crystal  system  method  remark  harmonic wavenumber of the O–H stretching mode [cm⁻¹]  d(O–H) [Å]  net charge on H by Bader partitioning [e]
interstitial hydrogen in amorphous gallium zinc oxide (Ga:Zn = 1:2)  charge +1, as a hydroxyl whose O is bonded to Zn at 1.99 Å, Zn at 2.01 Å, Zn at 2.03 Å, with the next O 1.84 Å from H  DFT (r2SCAN)  a learned potential made the glass; this method's wavenumbers just missed their lab check  3329  0.985  0.60
H_i in amorphous InGaZnO4  charge -1, as a hydroxyl whose O is bonded to Ga at 2.01 Å, In at 2.18 Å, with the next O 1.73 Å from H  DFT (r2SCAN)  a learned potential made the glass; this method's wavenumbers just missed their lab check  3291  0.986  0.60